Computed values

Sr$_2$NpSe$_4$ (#55) / r2SCAN+rVV10 / E$_{form}$ -2.05 eV/atom
Rb$_2$PuI$_2$Br$_4$ (#12) / HSE06 / theoretical smallest direct band-gap energy E$_g$,dir 1.98 eV
Ra$_2$CmRuO$_6$ (#225) / HSE06 / theoretical smallest direct band-gap energy E$_g$,dir 1.79 eV
Cs$_2$KPu$_3$O$_{12}$ (#166) / r²SCAN / VB effective density of states at 300 K 2.2e+20 per cm³ / energy offset ΔE to the next same-spin valence band 0.16 eV / energy separation between the spin-up and spin-down valence-band maxima 0.09 eV
CuSn$_2$As$_3$ (#9) / r2SCAN+rVV10 / bulk modulus B$_0$ 66 GPa
Bi2CuSbS5 (Cmc21) / r²SCAN / hole mass along the a-axis 0.66 m0 / m$_h$* (∥ c) 1.4 m0
Na2MnBr6 (P21/c) / HSE06 / maximum absolute local magnetic moment on Mn (atomic-sphere integration) 3.58 Bohr magnetons
BaNiGa (P213) / r²SCAN / reflectance at a wavelength of 450 nm 46 % / reflectance at a wavelength of 550 nm 52 % / reflectance at a wavelength of 633 nm 54 % / reflectance at a wavelength of 650 nm 54 %
CaCo4As2 (P42/mnm) / r²SCAN / electric field gradient V$_{zz}$ at Ca -1.08 ×10²¹ V/m² / η of the EFG at Ca 0.34 / magnitude of e²qQ/h at the Ca site 1.07 MHz / Ca NQR frequency ν$_{NQR}$ (highest line) 0.226 MHz / electric field gradient V$_{zz}$ at Co 2.80 ×10²¹ V/m² / η of the EFG at Co 0.21
Mg$_9$Si$_5$ (#167) / r²SCAN / interband imaginary permittivity ε″ at 3 eV 28 / interband imaginary permittivity ε″ at 5 eV 4.8
C6H10GdN3O11P2 (C2/c) / r2SCAN+rVV10 / E$_{form}$ -1.04 eV/atom
Hf$_4$TlInC$_2$ (#187) / r²SCAN / bare conduction-electron plasma energy E$_p$ 4.15 eV / smallest principal Drude plasma energy ħω_p 1.86 eV / lowest plasmon energy ħω_pl 14.85 eV / total solar absorptance of an opaque surface 47 % / visible light transmission (VLT) through a 10 nm film 25 % / spectral width of the indefinite-permittivity range 0.00 eV
VOF$_2$ (#1) / r2SCAN+U / B/G ratio 0.66 / longitudinal sound velocity 5.11 km s⁻¹ / shear wave velocity 3.62 km s⁻¹ / mean sound speed 3.93 km s⁻¹ / Debye temperature 504 K / minimum lattice thermal conductivity 1.3 W/(m K)
PdCuSn$_2$ (#164) / r²SCAN / ratio of absorption cross-section to particle volume for a small sphere suspended in water at wavelengths of 400 to 700 nm 14 μm²/μm³ / ratio of absorption cross-section to particle volume for a small sphere suspended in water at wavelengths of 700 to 1350 nm 3.8 μm²/μm³
La$_{11}$Ni$_4$Zn$_9$ (#65) / r²SCAN / number of electrons in occupied 5d states per La atom 2.6 / mean energy of the filled lanthanum 5d states measured from the Fermi level -1.75 eV / number of electrons in occupied 4f states per La atom 0.2 / mean energy of the filled lanthanum 4f states measured from the Fermi level -1.19 eV / number of electrons in occupied 3d states per Ni atom 8.9 / mean energy of the filled nickel 3d states measured from the Fermi level -1.96 eV
CaBiO$_3$ (#146) / r2SCAN shifted to the HSE06 gap / photon energy hν at the 1 per micron onset of direct absorption 3.26 eV / theoretical absorption edge offset above E$_g$ 0.18 eV / photon energy hν at the 10 per micron onset of direct absorption 3.26 eV / absorption coefficient at 589 nm from direct transitions 0.00 per μm / limiting efficiency of a 0.5-micrometre-thick solar cell based on the direct absorption spectrum 2.0 %
CsNaBa$_2$Cl$_6$ (#146) / r2SCAN+rVV10 / average Bader charge of Cs 0.86 e / average Bader charge of Na 0.90 e / average Bader charge of Ba 1.61 e / average Bader charge of Cl -0.83 e
Bi(SO4)F (Pnma) / r²SCAN / magnitude of e²qQ/h at the S site 2.96 MHz / S NQR frequency ν$_{NQR}$ (highest line) 1.63 MHz / electric field gradient V$_{zz}$ at F 10.9 ×10²¹ V/m² / η of the EFG at F 0.23
CaIn5 (Cmmm) / r²SCAN / ⟨V$_{Bader}$⟩(Ca) 15.0 Å³ / ⟨V$_{Bader}$⟩(In) 28.3 Å³
TiMn$_3$Co$_4$ (#229) / r²SCAN / reflectance at a wavelength of 450 nm 55 % / reflectance at a wavelength of 550 nm 52 % / reflectance at a wavelength of 633 nm 46 % / reflectance at a wavelength of 650 nm 46 %
Mg$_8$PtCu$_2$ (#12) / r²SCAN / bare conduction-electron plasma energy E$_p$ 6.14 eV / smallest principal Drude plasma energy ħω_p 5.44 eV / lowest plasmon energy ħω_pl 11.85 eV / negative of the ratio of the real to the imaginary part of the permittivity at 633 nm 1.0 / total solar absorptance of an opaque surface 21 % / visible light transmission (VLT) through a 10 nm film 24 %
Y$_3$CuZn (#63) / r²SCAN / magnetization M 0.00 μB/atom
MnP-type PdGe / r²SCAN / avg. Im ε$_{inter}$ for λ from 800 to 2500 nm 30
Y$_7$AlS$_5$ (#63) / r²SCAN / ⟨V$_{Bader}$⟩(Y) 17.2 Å³ / ⟨V$_{Bader}$⟩(Al) 40.4 Å³ / ⟨V$_{Bader}$⟩(S) 27.0 Å³
NaNiH$_3$ (#221) / r²SCAN / ⟨V$_{Bader}$⟩(Na) 7.6 Å³ / ⟨V$_{Bader}$⟩(Ni) 12.2 Å³ / ⟨V$_{Bader}$⟩(H) 6.4 Å³
PdRhO$_2$ (#166) / r²SCAN / bulk modulus B$_0$ 198 GPa
UPtGe (#62) / r²SCAN / U-site μ$_{spin}$ magnitude (incl. SOC) 2.12 Bohr magnetons
Cu$_3$Au$_2$Zn$_2$ (#12) / r²SCAN / total DOS at the Fermi energy calculated with SOC 0.27 per eV per atom
Na$_2$H$_2$Te (#15) / r²SCAN / ⟨V$_{Bader}$⟩(Na) 10.9 Å³ / ⟨V$_{Bader}$⟩(H) 8.7 Å³ / ⟨V$_{Bader}$⟩(Te) 61.0 Å³
Ti3S (I-4) / r²SCAN / Ti 3d projected DOS at the Fermi level (states/eV per Ti atom) 0.97 / S 3p projected DOS at the Fermi level (states/eV per S atom) 0.060
PdInGa$_2$ (#63) / r²SCAN / number of electrons in occupied 4s states per Ga atom 1.1 / mean energy of the filled gallium 4s states measured from the Fermi level -6.25 eV / number of electrons in occupied 4p states per Ga atom 2.1 / mean energy of the filled gallium 4p states measured from the Fermi level -3.79 eV
Zr3NiIrAuAl3 (P-6) / r²SCAN / average Bader charge of Zr 1.64 e / average Bader charge of Ni -3.03 e / average Bader charge of Ir -3.09 e / average Bader charge of Au -2.51 e / average Bader charge of Al 1.24 e